DFT results

Ti2GeO2, sheet, on the lattice of Ta2GeO2 by GGA-PBEsol -> electron work function 5.39 eV